Calculated properties

Ti3GeO8 in P2/m (element: Ti) was studied in r2SCAN, initial state alone, where its mean initial-state estimate of the Ti 2p3/2 binding energy equals 454.18 eV and its range of the initial-state estimates of Ti 2p3/2 over the sites equals 0.02 eV.